Simulation summary

Formula  Symmetry  System  Functional  Result
rock-salt vanadium nitride  Fm-3m, #225  -  r²SCAN  magnetic moment 0.00 μB/atom
BaHgS2  Pmc2_1, #26  -  r²SCAN+rVV10  formation energy -1.40 eV/atom
RaCaRh2H6  P4/mmm  -  r²SCAN  volume 11.2 Å³/atom
LaBiSb2O8  C2  -  r²SCAN+rVV10  formation energy -2.11 eV/atom
LaAcO3  P3m1, #156  temperature: 300  r²SCAN  lattice thermal conductivity in its best direction at 300 K by the Boltzmann equation in r2SCAN 3.69 W/(m K); lattice thermal conductivity in its worst direction at 300 K by the Boltzmann equation in r2SCAN 3.49 W/(m K); ratio of the best direction's lattice thermal conductivity to the worst's at 300 K by the Boltzmann equation in r2SCAN 1.06; mean lattice thermal conductivity with one isotope of each element at 300 K by the Boltzmann equation in r2SCAN 3.62 W/(m K); mean width of the phonons, as a share of their frequency, at 300 K by the Boltzmann equation in r2SCAN 3.7 %; share of the lattice thermal conductivity that is tunnelling between modes at 300 K by the Boltzmann equation in r2SCAN 6 %
ScAl3C3  P6_3/mmc, #194  -  r²SCAN+rVV10, averaged at 300 K  mean hole mass 0.36 mₑ
NdRe6Si2  I4/mmm, #139  -  GGA-PBEsol  formation energy -0.32 eV/atom
Ba2ZnUO6  Fm-3m, #225  -  r²SCAN  volume 14.8 Å³/atom